| compound | space group | functional | inverse range of the screening [Å⁻¹] |
|---|---|---|---|
| LuBO3 | P63/m | a fit to the RPA's screening (on r2SCAN's bands) | 1.50 |
| orthorhombic Y₂IrTaO₇ | Imma, No. 74 | a fit to the RPA's screening (on r2SCAN's bands) | 1.43 |
| CaHfO3 | R-3 | a fit to the RPA's screening (on r2SCAN's bands) | 1.44 |
| rhombohedral WTe₃O₁₂ | R3̄, No. 148 | a fit to the RPA's screening (on r2SCAN's bands) | 1.40 |